According to LDA, SrCaY4O8 [F-43m] (-2.4% biaxial strain in the (001) plane) has a calculated energy gap of 3.9 eV. According to HSE06, Bi2Ge3O9 [P63/m] has a calculated lowest direct band-gap energy E_dir of 4.486 eV. At the PBEsol level, Zr2PtNiSi4 [Cmc21] (+1.5% biaxial strain in the (001) plane) shows an electronic density of states near the Fermi level (within about 0.4 eV) of 0.498 states/eV per atom, a total energy per atom referenced to zero strain of 5.149 meV/atom and an average of the two in-plane principal stresses (tension taken as positive) of 3.425 GPa. At the PET-MAD-S 1.6 (machine-learned potential) level, hexagonal La6CuAgAl6Si4 [P-62m, #189] shows an elastic stiffness c44 of 51.31 GPa, a Hill-averaged Poisson ratio of 0.335, a speed of sound (longitudinal, polycrystalline) of 4.325 km s⁻¹, a vt (polycrystal) of 2.154 km s⁻¹ and an elastic Debye temperature θD of 254.7 K. At the r2SCAN level, 211 MAX phase Nb2AlC ([1-100]–[11-20] shear strain: +3.6%) shows a mean nearest-neighbour (NN) spacing of 2.343 Å, a min. C–1NN distance of 2.169 Å and a maximum distance from C to its first-shell neighbors of 2.201 Å. According to PET-MAD-S 1.6 (machine-learned potential), monoclinic Ca2AgBiTe4 [P2/m, #10] has a minimum optical phonon frequency ω_min at the Γ point (imaginary modes negative) of 18.47 cm^-1. At the HSE06 level, rhombohedral ZrNb3Se8 [R-3m, #166] (under biaxial strain of +2.4% in the (0001) plane, other dimensions fixed) shows an electronic density of states near the Fermi level (within about 0.4 eV) of 0.400 states/eV per atom. According to rev-vdW-DF2, hexagonal Mn2Ga2S5 [P6_3/mmc, #194] (remark: not the ground state) has a magnetic moment per atom of 0.9 μ_B/atom. At the PBEsol level, half-Heusler MgCuSb [F-43m, #216] ((001) plane strained biaxially by -1.5%) (remark: without LO-TO splitting) shows a highest Γ-point phonon frequency of 231 cm^-1. According to r2SCAN, tetragonal Sr3Ru2O7 has an electronic density of states near the Fermi level (within about 0.4 eV) of 0.260 states/eV per atom, a spin polarization ratio near the Fermi energy of -80.86 % and a largest atomic spin magnetic moment of 1.429 μ_B. According to r²SCAN+D3(BJ), Mg2AgF5 [Cmcm] (remark: doubtful) has a hole eff. mass (directional harmonic avg.) of 3.901 mₑ. According to PET-OMAD-S (machine-learned potential), orthorhombic Cs2TlCl3 [Immm, #71] has a Hill-averaged shear modulus GH of 6.57 GPa, an E_VRH of 17.49 GPa, a Hill-averaged Poisson ratio of 0.331, a speed of sound (longitudinal, polycrystalline) of 2.471 km s⁻¹, a vt (polycrystal) of 1.243 km s⁻¹ and an elastic Debye temperature θD of 124.0 K. At the HSE06+D3(BJ) level, triclinic C6H12AgN2O8 [P-1, #2] ((001) plane strained biaxially by +1.2%) shows a calculated energy gap of 0.0 eV. According to r2SCAN, Ag2HgGeSe4 [Pmn21] (+2% biaxial strain in the (001) plane, other dimensions held) has a total energy per atom referenced to zero strain of 6.399 meV/atom and an average of the two in-plane principal stresses (tension taken as positive) of 1.945 GPa. According to M06-SX, TaSb [P213] has a calculated energy gap of 0.0 eV. According to r²SCAN0, tetragonal ordered Mg0.5Cd0.5S [P4/mmm, #123] (P = 3 GPa) has a volume per atom of 18 Å³/atom. At the PBEsol level, rhombohedral NiCu2Sn4 [R-3m, #166] ((0001) plane strained biaxially by -4.5%) shows a volume per atom of 18 Å³/atom. At the PET-MAD-S 1.6 (machine-learned potential) level, monoclinic Pb2MgZnSe4 [Pm, #6] shows a heat of formation of -0.8 eV atom⁻¹. According to r2SCAN, SrCu2SiSe4 [I222] has a D_calc of 4.920 g/cm³, a mean nearest-neighbour (NN) spacing of 2.422 Å, a lattice parameter a of 6.504 Å, a lattice parameter b of 7.224 Å, a lattice parameter c of 8.025 Å and a mean distance between the selenium site and the 2 closest atoms of 2.309 Å. At the SCAN level, monoclinic AgAlGeO4 [C2, #5] (remark: doubtful: it includes the strain energy of another functional's geometry) shows a heat of formation of -2.0 eV atom⁻¹. According to SevenNet-0 (machine-learned potential), BaAl2ZrO6 [P4/mmm] has a volume per atom of 11 Å³/atom. According to r2SCAN, rhombohedral Sn7SSe5Te [R3m, #160] (at the lattice parameters of Ge7SSe5Te) has an electronic density of states near the Fermi level (within about 0.4 eV) of 0.167 states/eV per atom. At the r2SCAN level, tetragonal CrRhPd6 [P4/mmm, #123] (remark: not the ground state; doubtful) shows a minimum optical phonon frequency ω_min at the Γ point (imaginary modes negative) of 77.83 cm^-1. At the PBEsol level, cubic Ti3Sn [Pm-3m, #221] ((110) plane strained biaxially by -2.4%) shows an electronic density of states near the Fermi level (within about 0.2 eV) of 1.438 states/eV per atom, a total energy per atom referenced to zero strain of 15.60 meV/atom and an average of the two in-plane principal stresses (tension taken as positive) of -6.053 GPa. According to r2SCAN, orthorhombic Sc3Cu [Cmcm, #63] has a heat of formation of -0.1 eV atom⁻¹. According to r2SCAN, tetragonal Ba2Au5Sb2As [P-4m2, #115] has a heat of formation of -0.6 eV atom⁻¹. According to HSE06+D3, monoclinic Se2S [P2_1, #4] (under biaxial strain of -3.6% in the (001) plane, other dimensions fixed) has a mean nearest-neighbour (NN) spacing of 2.201 Å, a min. Se–1NN distance of 2.199 Å and a maximum distance from Se to its first-shell neighbors of 2.351 Å. At the PBEsol+SOC level, orthorhombic BeMg2SeTe2 [Imm2, #44] shows a calculated lowest direct band-gap energy E_dir of 1.611 eV. According to GFN1-xTB (tight binding), trigonal Ti3S4SeTe [P3m1, #156] (P = 8 GPa) has a volume per atom of 16 Å³/atom. According to r²SCAN+SOC, tetragonal V2NbGe2 [P4/mbm, #127] has an electronic density of states near the Fermi level (within about 0.2 eV) of 0.794 states/eV per atom. According to r²SCAN+D3(BJ), monoclinic C3H5ClN2S [P2_1/c, #14] (remark: doubtful) has an effective mass of electrons of 4.62 mₑ. At the PBEsol+DMFT level, orthorhombic TaRhCoPt [Pmmm, #47] (-1% uniaxial strain parallel to [001]) shows a largest lasting magnetic moment of any d shell in the paramagnetic regime of 0.384 μ_B, a largest unscreened (instantaneous) d-shell local moment of 1.485 μ_B and a quasiparticle mass enhancement of 1.470.